[PBE0-D3(BJ)/SMD//B3LYP-D4 with 12 explicit outer waters] reaction [Ir(H2O)6]³⁺ + C2H8N2 ⇌ [Ir(C2H8N2)(H2O)4]³⁺ + 2 H2O in aqueous solution, ligand, in any protonation state: ethylenediamine (remark: the same calculation in ωB97M-V/SMD missed its lab check; the method's mean absolute error on like measurements is 3.3 log units; a structure keeps a stray imaginary mode): lg K for complex formation at 25 °C = 28.7
[DD-PBE0 on HSE06 geometries] monoclinic HfO2 (P21/c), defect pair of a N atom occupying an O lattice site and a Sn atom occupying a Hf lattice site, charge 0, spin 1/2, on the O site with 3 Hf at a mean 2.08 Å, about C1 symmetry, nucleus: Hf with 6 O at 2.03 to 2.23 Å and 1 N at 2.16 Å, 2.16 Å from the atom with the most spin (remark: this charge is never the stable one; the isotropic part lacks core polarization): Hf-177 isotropic HFCC = -23.6 MHz, ¹⁷⁷Hf anisotropic hyperfine parameter b (A∥ = a + 2b) = -0.94 MHz
[BEEF-vdW on rescaled rev-vdW-DF2 geometries] Si/Ti-terminated Ti5Si3(0001) surface covered by a layer of N atoms, θ_N = 10.4 atoms/nm² (remark: the same calculation in rev-vdW-DF2 missed its lab check on pure metals; metastable, as a structure with one of the layer's atoms under the surface lies lower): per-N average adsorption energy relative to gaseous NH3 minus 3/2 gaseous H2, negative if exothermic = -0.15 eV
[DFT-LDA] an antiparallel bilayer of MgCl2 sliding from AbC AcB to AbC BaC stacking, sites lettered from the bottom, anions in capitals (remark: not checked against measurements; the LDA lacks long-range dispersion): interlayer adhesion energy = 6.59 meV/Å²
[r2SCAN ΔSCF on r2SCAN+rVV10 geometries] α-cristobalite SiO2(101) surface with 4.9 single silanol groups per nm², I atom (bonded to Al; accepting an H bond from O; one of 3 alike) of intact adsorbed AlI3, adsorption density 0.61 nm⁻² (remark: not checked against measurements): I 3d5/2 BE shift (reference: I attached to Al in AlI3 vapor) = -0.91 eV, initial-state contribution to the I 3d5/2 core-level shift relative to I bonded to Al in gas-phase AlI3 = -0.35 eV, final-state component ΔE_final of the I 3d5/2 shift from I bonded to Al in AlI3 gas = -0.56 eV
[PBEsol ΔSCF on HSE06 geometries] amorphous SiO2 on an amorphous InGaZnO4 substrate, O atom (bonded to 1 Ga at 1.84 Å, 1 Zn at 2.16 Å and 2 In at 2.22 to 2.44 Å; 2.8 Å from the defect's centre; 3.8 Å into the amorphous InGaZnO4 from the interface) at interstitial O (charge -2; 3.6 Å into the amorphous InGaZnO4 from the interface) in a stack (remark: atoms' shifts narrowly missed their lab check; one small model of the interface; includes a wider rearrangement of the stack): O 1s binding energy shift relative to the average inside the defect-free amorphous InGaZnO4 = -0.43 eV, initial-state part of ΔEB(O 1s) w.r.t. the mean EB of interior sites in amorphous InGaZnO4 with the defect absent = -0.39 eV, O 1s binding energy shift arising from final-state effects, relative to the average line inside the amorphous InGaZnO4 in the absence of the defect = -0.04 eV
[r2SCAN meta-GGA] an extra Re atom in amorphous TaC, relaxed from the largest voids, mean over sites (remark: not checked against measurements; a learned potential made the glass; the glass settled further at some sites; an estimate, as the glass settled further at some sites): solution energy relative to bulk Re = 0.18 eV
[HSE06 on r2SCAN geometries] amorphous In-Ga-Zn oxide (In:Ga:Zn = 1:2:1), O atom (bonded to 1 In, 2 Ga and 1 Zn; 3.21 Å from the defect) at interstitial H (charge -1; as a hydroxyl; nearest metals Ga at 2.4 Å, Zn at 2.6 Å, In at 3.0 Å, Ga at 3.1 Å and Ga at 3.5 Å) (remark: such values missed their lab check; a learned potential made the glass; it may ionize in a larger cell; metals trap two of the electrons, and in HSE06 such forms are almost never as stable as charge +1): ¹⁷O quadrupolar coupling constant C_Q = 4.56 MHz
[optB86b-vdW on r2SCAN geometries] TiN (Fm-3m), vacancy-mediated Y diffusion, substitutional on the Ti site, paired with a Ti vacancy, chemical potentials limited by the elemental phases or spontaneous vacancy formation, competing compounds neglected (remark: the same calculation in r2SCAN missed its lab check; diffusion in real samples may be far faster): activation energy for diffusion including vacancy formation in the titanium-rich limit = 6.08 eV, activation energy for diffusion including vacancy formation in the nitrogen-rich limit = 3.57 eV
[r2SCAN with semicore states] amorphous phase of In-Ga-Zn-O with 2:1:2 cation stoichiometry, O atom (bonded to 1 In and 2 Zn at 1.87 to 2.01 Å), defect-free quenched configuration #7 (remark: such values missed their lab check; a learned potential made the glass): ¹⁷O quadrupolar coupling constant C_Q = 5.00 MHz
[binary-encounter-Bethe (BEB) theory on G0W0 levels//ωB97X-D3(BJ)] gaseous MgMe(NH2), name: amido(methyl)magnesium (remark: this method missed its lab check): total electron ionization (EI) cross-section maximum = 9.54 Å²
[HSE06 ΔSCF] (110) In0.5Ga0.5As capped with Al2O3, added F atom (bonded to 1 As at 1.89 Å and 1 Ga at 1.97 Å with an angle of 145°; 1.0 Å into the In0.5Ga0.5As from the interface) at an As dangling bond (backed by two Ga and one In) with added F (charge 0; 0.9 Å into the In0.5Ga0.5As from the interface) in a stack (remark: atoms' shifts narrowly missed their lab check; one small model of the interface; the alloy is an ordered stand-in): F 1s BE referenced to the In0.5Ga0.5As VBM (calibrated to a single experimental peak) = 685.31 eV
[LAK on r2SCAN geometries] amorphous phase of In-Ga-Zn-O with 3:1:1 cation stoichiometry, In atom (bonded to 6 O at 2.04 to 2.32 Å), defect-free quenched configuration #6 (remark: such values missed their lab check, which had only other elements; a learned potential made the glass): ¹¹⁵In C_Q = 276 MHz
[HSE06 on r2SCAN geometries] amorphous phase of In-Ga-Zn-O with 4:1:1 cation stoichiometry, In atom (bonded to 6 O; 3.43 Å from the defect) at interstitial H (charge -1; as H on metal; nearest metals In at 1.8 Å, In at 3.1 Å, In at 3.4 Å, In at 3.5 Å and In at 3.5 Å) (remark: such values missed their lab check, which had only other elements; a learned potential made the glass; usually not the lowest form at this charge): ¹¹⁵In C_Q = 201 MHz
[r2SCAN meta-GGA] ScAl (Pm-3m), freestanding 1.91-nm-thick (110)-oriented thin film, number of atomic layers N = 8: relaxed interlayer distance between layers 1 and 2 from the top = 2.400 Å, relaxed interlayer distance between layers 2 and 3 from the top = 2.446 Å, relaxed interlayer distance between layers 3 and 4 from the top = 2.367 Å
[optB88-vdW//rev-vdW-DF2] SiH3CH3* dissociation into SiH2CH3* and H* on Si-terminated NbSi2(10-12) with 16.9 preadsorbed Nb atoms per nm², 1.53 nm² surface supercell (remark: the same calculation in rev-vdW-DF2 missed its lab check on clean surfaces' barriers; the surface itself rearranges; the layer rearranges into a lower form than its reference; the layer is metastable; no saddle, as the path falls straight to the products): highest energy on the proposed pathway, relative to the vapour-phase reactant = -1.99 eV
[PBE0-D3(BJ)/SMD//B3LYP-D4 with no outer waters and a literature proton hydration energy] reaction [Ta(C2O4)(OH)4]⁻(aq) ⇌ [TaO(C2O4)(OH)3]²⁻(aq) + H⁺(aq), ligand, in any protonation state: oxalate (remark: the same calculation in ωB97M-V/SMD missed its lab check; the method's mean absolute error on like measurements is 4.1 log units): acid ionization constant (pK_a) at 25 °C = 8.8
[r2SCAN meta-GGA] InGaZnO4, primary knock-on oxygen atom, layered structure with Ga/Zn ordering, lattice parameters b < a < c, bonded to 1 Ga and 3 In, 182-atom cell, 0 K, knock-on direction roughly 3° off [-100], 28° away from the nearest bond direction, path passing 1.1 Å from the In atom 2.0 Å ahead, one trajectory after a 22.6 eV recoil (remark: not checked against measurements; may depend on the k-points and the cell's size): stored energy E_stored of the displacement damage after structural relaxation = 5.72 eV
[r2SCAN meta-GGA] amorphous phase of In-Ga-Zn-O with 1:3:2 cation stoichiometry, O atom (bonded to 3 Ga; 3.21 Å from the defect) at an O vacancy with one H 2.5 Å away (charge -1; as H on metal; the missing O was bonded to 2 In, 1 Ga and 1 Zn; the metals nearest to the vacant site are In at 1.8 Å, In at 1.9 Å, Ga at 2.3 Å, Zn at 2.5 Å and Zn at 3.7 Å) (remark: not checked against measurements; a learned potential made the glass; metals trap two of the electrons, and in HSE06 such forms are almost never as stable as charge +1; without the cell's charged background, about 0.2 eV higher per unit of positive charge; with the core hole its sign may differ): initial-state oxygen 1s core-electron binding energy minus its mean value in the film without defects = 0.45 eV, initial-state ΔBE(O 1s) vs. the same atom without the defect = 0.09 eV
[r2SCAN-D4//ωB97X-D3(BJ)] reactant adduct of the vapor-phase abstraction step Si(CH3)4 + O → Si(CH2)(CH3)3 + OH, 2S+1 = 3 (remark: not checked against measurements): H_rel (298 K, separated reactants as zero) = -2.6 kJ/mol
[ωB97M-V/SMD//B3LYP-D4] Si–H bond oxidation in SiH2(OH)-H by aqueous H2O2, stepwise oxidative pathway, 1 M etchant, 3 added explicit waters (remark: this method missed its lab check): overall free-energy barrier ΔG‡ (25 °C, largest climb from the reactants or any earlier minimum) = 116.4 kJ/mol, log₁₀(k_TST/s⁻¹) per bond (25 °C, [etchant] = 1 M) = -7.6, decimal logarithm of the second-order Eyring rate coefficient per bond in dm³ mol⁻¹ s⁻¹ at 25 °C and infinite dilution = -7.6
[RPBE//rev-vdW-DF2] HCl adsorbed on Ni-terminated δ-Ni2Si(100) (axes b < a < c) precovered with 9.6 SiCl per nm², 1.05 nm² cell (remark: the same calculation in rev-vdW-DF2 missed its lab check on clean surfaces; an adsorbed state may be short-lived; it binds differently on the clean surface): change in adsorption energy relative to the clean surface (positive = weaker binding) = 0.19 eV
[r2SCAN+rVV10] shorted capacitor of polar (Pca21) Hf0.5Zr0.5O2 (001) on Ti-ended TiN(111) and under Al(111), 8 cation planes thick, ordered alloy, rock-salt TiN and fcc Al strained to fit the film, abrupt single-domain model, polarization counted from cubic fluorite, polarized toward the top interface, at the interface that the polarization points away from (remark: not checked against measurements; the top electrode is strained by up to 6.9%; an electrode reconstructed): number of contacts per unit area between film O and electrode Ti atoms = 22.7 per nm², d_min(O_film–Ti_electrode) = 2.07 Å, avg. contact length, film O to electrode Ti = 2.15 Å, number of contacts per unit area between film Zr and electrode Ti atoms = 12.6 per nm², d_min(Zr_film–Ti_electrode) = 2.94 Å, avg. contact length, film Zr to electrode Ti = 3.43 Å
[rev-vdW-DF2//r2SCAN+rVV10] otherwise uncovered (10-10) surface of GaN, reaction Zn(C2H5)2(g) + NH2* → NH(ZnC2H5)* + C2H6(g) (exchange with a surface group; the two bonds swap partners) at a surface Ga atom, H on an adjacent N, 1.32 nm² surface cell (remark: not checked against measurements; a barrierless path may exist; a higher saddle may lie on the way; the saddle covers only a later part of the step; the saddle covers only part of the step): ΔE‡_rev (adsorbed products) = 0.44 eV